{"compound": "the reaction Mo(C6H6)(CO)3(g) + 3/2 O2(g) → Mo(s) + C6H6(g) + 3 CO2(g)", "method": "CCSD(T) with measured sublimation enthalpies", "enthalpy of reaction at 298 K [eV]": -7.97}
{"compound": "reaction RuCp2(g) + 2 HCHO(g) → Ru(s) + 5 C2H2(g) + 2 CO(g) + 2 H2(g)", "method": "CCSD(T) with measured sublimation enthalpies", "enthalpy of reaction at 298 K [eV]": 9.56}
{"compound": "the reaction Ti(CH3CH(CH3)O)4(g) + 2 SiH3CH3(g) → TiSi2(s) + 4 CH3C(CH3)O(g) + 2/3 CH3CCH(g) + 20/3 H2(g)", "method": "ωB97M-V with measured sublimation enthalpies and rev-vdW-DF2's formation energy of the solid", "remark": "this method missed its lab check", "enthalpy of reaction at 298 K [eV]": 6.61}
{"compound": "reaction Ir(CH2CHCHCH2)Cp(g) + 47/2 H2O2(g) → Ir(s) + 9 CO2(g) + 29 H2O(g)", "method": "CCSD(T) with measured sublimation enthalpies", "enthalpy of reaction at 298 K [eV]": -79.17}
{"compound": "reaction 3 Mo(C6H6)2(g) + 6 SiH2I2(g) → Mo3Si(s) + 6 C6H6(g) + SiI4(g) + 4 SiI2(g) + 6 H2(g)", "method": "ωB97M-V with measured sublimation enthalpies and rev-vdW-DF2's formation energy of the solid", "remark": "this method missed its lab check", "enthalpy of reaction at 298 K [eV]": -2.12}
{"compound": "reaction Ru(EtCp)2(g) + 3/2 SiH3Cl(g) → RuSi(s) + 2 cyclo[C(CHCH3)CHCHCHCH](g) + 1/2 SiHCl3(g) + 3 H2(g)", "method": "ωB97M(2) with measured sublimation enthalpies and rev-vdW-DF2's formation energy of the solid", "remark": "the same calculation in ωB97M-V missed its lab check", "enthalpy of reaction at 298 K [eV]": 1.79}
{"compound": "reaction Ti(CH3CH(CH3)O)4(g) + 1/2 [AlI3]2(g) + 7/2 H2(g) → TiAl(s) + 4 CH3CH(CH3)OH(g) + 3 HI(g)", "method": "ωB97M(2) with measured sublimation enthalpies and rev-vdW-DF2's formation energy of the solid", "remark": "the same calculation in ωB97M-V missed its lab check", "enthalpy of reaction at 298 K [eV]": 6.59}
{"compound": "reaction Rh(CH2CHCH2)3(g) + 3/4 CH3CH2OH(g) → Rh(s) + 3 CH3CHCH2(g) + 3/4 CH2CO(g)", "method": "ωB97M(2) with measured sublimation enthalpies", "remark": "the same calculation in ωB97M-V missed its lab check", "enthalpy of reaction at 298 K [eV]": -0.27}
{"compound": "reaction IrH(PF3)4(g) + SiHCl3(g) + 1/2 H2(g) → IrSi(s) + 4 PF3(g) + 3 HCl(g)", "method": "ωB97M(2) with measured sublimation enthalpies and rev-vdW-DF2's formation energy of the solid", "remark": "the same calculation in ωB97M-V missed its lab check", "enthalpy of reaction at 298 K [eV]": 3.95}
{"compound": "reaction 31 Ni(tmeda)Cl2(g) + 12 SiCl4(g) + 55 H2(g) → Ni31Si12(s) + 31 tmeda(g) + 110 HCl(g)", "system": "tmeda: tetramethylethylenediamine", "method": "ωB97M-V with measured sublimation enthalpies and rev-vdW-DF2's formation energy of the solid", "remark": "this method missed its lab check", "enthalpy of reaction at 298 K [eV]": 51.53}
{"compound": "reaction Ti(CH3)Cl3(g) + 9/2 [Al(CH3)2Cl]2(g) → Al3Ti(s) + 6 Al(CH3)Cl2(g) + 13 CH3(g)", "method": "ωB97M-V with measured sublimation enthalpies and rev-vdW-DF2's formation energy of the solid", "remark": "this method missed its lab check", "enthalpy of reaction at 298 K [eV]": 27.47}
{"compound": "reaction Co(acac)2(g) + H2(g) → Co(s) + 2 CH3CCH(g) + C2H4(g) + 2 CO(g) + 2 H2O(g)", "system": "acac: acetylacetonate", "method": "ωB97M(2) with measured sublimation enthalpies", "remark": "the same calculation in ωB97M-V missed its lab check", "enthalpy of reaction at 298 K [eV]": 5.17}
{"compound": "the reaction Ni(iPr-amd)2(g) + 4 SiH3Cl(g) → NiSi2(s) + 2 CH3CH(CH3)NCCH2(g) + 2 SiCl2(g) + 2 CH3CN(g) + C2H2(g) + 10 H2(g)", "system": "iPr-amd: N,N'-diisopropylacetamidinate", "method": "ωB97M(2) with measured sublimation enthalpies and rev-vdW-DF2's formation energy of the solid", "remark": "the same calculation in ωB97M-V missed its lab check", "enthalpy of reaction at 298 K [eV]": 9.25}
{"compound": "reaction MoO2Cl2(g) + 5 SiH3CH3(g) → MoSi2(s) + SiCl2(g) + 2 SiO(g) + 15/2 H2(g) + 5 CH3(g)", "method": "ωB97M(2) with measured sublimation enthalpies and rev-vdW-DF2's formation energy of the solid", "remark": "the same calculation in ωB97M-V missed its lab check", "enthalpy of reaction at 298 K [eV]": 11.16}
{"compound": "reaction Ta((CH3)3CN)(N(CH3)2)3(g) + 3 Al(CH3)3(g) → Al3Ta(s) + CH3C(CH2)CH3(g) + 3 CH3NCH2(g) + 4 C2H4(g) + HCN(g) + 7 H2(g)", "method": "ωB97M(2) with measured sublimation enthalpies and rev-vdW-DF2's formation energy of the solid", "remark": "the same calculation in ωB97M-V missed its lab check", "enthalpy of reaction at 298 K [eV]": 9.90}
{"compound": "reaction 5 RhF6(g) + 13 SiH3CH3(g) → Rh5Si3(s) + 10 SiF3CH3(g) + 39/2 H2(g) + 3 CH3(g)", "method": "ωB97M(2) with measured sublimation enthalpies and rev-vdW-DF2's formation energy of the solid", "remark": "the same calculation in ωB97M-V missed its lab check", "enthalpy of reaction at 298 K [eV]": -91.14}
{"compound": "Ni(PF3)4(g) + SiH4(g) → NiSi(s) + 4 PF3(g) + 2 H2(g)", "method": "ωB97M(2) with measured sublimation enthalpies and rev-vdW-DF2's formation energy of the solid", "remark": "the same calculation in ωB97M-V missed its lab check", "enthalpy of reaction at 298 K [eV]": 2.54}
{"compound": "reaction 1/2 [ScBr3]2(g) + 3 [AlI3]2(g) + 6 H2(g) → Al3Sc(s) + 3 AlBrI2(g) + 12 HI(g)", "method": "ωB97M(2) with measured sublimation enthalpies and rev-vdW-DF2's formation energy of the solid", "remark": "the same calculation in ωB97M-V missed its lab check", "enthalpy of reaction at 298 K [eV]": 14.93}
{"compound": "reaction RhH(PF3)4(g) + Al(N(CH3)2)3(g) → RhAl(s) + 4 PF3(g) + 3 CH3NCH2(g) + 2 H2(g)", "method": "ωB97M-V with measured sublimation enthalpies and rev-vdW-DF2's formation energy of the solid", "remark": "this method missed its lab check", "enthalpy of reaction at 298 K [eV]": 3.61}
{"compound": "reaction Ru(acac)2(CO)2(g) + 6 Al(CH3CH(CH2)CH3)3(g) → RuAl6(s) + 2 CH3CCC(CH3)O(g) + 7 CH3CH(CH3)CH3(g) + 11 CH3C(CH2)CH3(g) + 2 CO(g) + H2(g) + 2 H2O(g)", "system": "acac: acetylacetonate", "method": "ωB97M(2) with measured sublimation enthalpies and rev-vdW-DF2's formation energy of the solid", "remark": "the same calculation in ωB97M-V missed its lab check", "enthalpy of reaction at 298 K [eV]": 6.17}
{"compound": "deposition of NbSi2(s) from NbCl5(g) and 13/2 SiH2I2(g), releasing 5/4 SiCl4(g), 13/4 SiI4(g) and 13/2 H2(g)", "method": "ωB97M-V with measured sublimation enthalpies and rev-vdW-DF2's formation energy of the solid", "remark": "this method missed its lab check", "enthalpy of reaction at 298 K [eV]": -3.61}